Calculated properties

Q: What does PET-OMat-S (machine-learned potential) give for monoclinic MgCu2GeTe3Se in #8?
A: The Voigt–Reuss–Hill shear modulus is 19.25 GPa, the VRH-averaged elastic modulus E is 50.87 GPa, the isotropic Poisson ratio (VRH) is 0.321, the polycrystalline longitudinal sound velocity is 3.763 km/s, the vt (polycrystal) is 1.931 km/s and the Debye temperature ΘD from the average sound velocity is 213.1 K.

Task: estimate the PET-MAD-S 1.6 (machine-learned potential) result for BiAlF6 in R-3 (remark: doubtful: it relaxed to a cell whose proportions differ from the given one's by over 8%; without LO-TO splitting).
Answer: highest optical phonon frequency at Γ 570 cm⁻¹

Q: What does PBEsol give for tetragonal LiIn2PS2 in #119?
A: The mean atomic volume is 23 A^3/atom.

Q: What does r2SCAN+SOC give for hexagonal AuCd5 in #189?
A: The mean atomic volume is 20 A^3/atom.

Task: estimate the PET-OMat-S (machine-learned potential) result for trigonal Li2BaSe2 in #164.
Answer: compression modulus 33 GPa

Q: What does HSE06 give for tetragonal Ga2SnTe in #122?
A: The calculated bandgap energy is 0.6 eV.

Task: estimate the MACE-MPA-0 (machine-learned potential) result for monoclinic ordered Sc0.5Al0.5YN2 in #10.
Answer: compression modulus 178 GPa

Q: What does GAM give for cubic Sn3InO in #221 (under biaxial strain of +2% in the (001) plane)?
A: The electronic density of states near the Fermi level (within about 0.2 eV) is 0.399 states/eV per atom, the E(ε) − E(0) is 4.976 meV per atom and the ⟨σ∥⟩ (tension positive) is 1.752 GPa.

Q: What does PET-MAD-S 1.6 (machine-learned potential) give for zinc-blende magnesium selenide in #216?
A: The Tr(κL)/3 at 300 K is 26.55 W/m-K and the directionally averaged lattice thermal conductivity at 300 K without isotope scattering is 29.74 W/m-K.

Task: estimate the r2SCAN+D3(BJ)-ATM result for Li2HgSiSe4 in I-42m.
Answer: static dielectric constant 11

Q: What does HSE06 give for orthorhombic Sc3PS2 in #71?
A: The mean atomic volume is 18 A^3/atom.

Task: estimate the PBEsol result for LaPtCuGa in R3m.
Answer: electronic density of states near the Fermi level (within about 0.2 eV) 0.577 states/eV per atom, ⟨vF⟩ 5.038 10⁵ m/s, Voigt–Reuss–Hill shear modulus 29.09 GPa, VRH-averaged elastic modulus E 78.78 GPa, elastic stiffness c11 153.2 GPa and elastic stiffness c12 72.85 GPa

Q: What does SevenNet-l3i5+D3(BJ) (machine-learned potential) give for Hf2TeSeS8 in P-1 (remark: doubtful: the cell and its end members may not have kept one structure)?
A: The ΔH_mix relative to HfTeS4 (C2/m) and HfSeS4 (C2/m) is -0.608 meV per atom.

Q: What does PBEsol give for trigonal Cd2ZnSe2Te in #156?
A: The hole effective mass (harmonic mean over directions) is 0.153 m0, the Voigt–Reuss–Hill shear modulus is 18.11 GPa, the VRH-averaged elastic modulus E is 48.67 GPa, the elastic stiffness c11 is 81.06 GPa and the elastic stiffness c12 is 39.36 GPa.

Task: estimate the LDA result for tetragonal CsHSe in #107.
Answer: CBM effective mass 0.36 m0

Task: estimate the r2SCAN result for cubic TaCo2In in #225 (at the lattice parameters of TaRu2In).
Answer: electronic density of states near the Fermi level (within about 0.2 eV) 0.368 states/eV per atom, ⟨vF⟩ 3.457 10⁵ m/s, spin polarization near the Fermi level 15.18 % and maximum site-projected spin moment 1.284 μ_B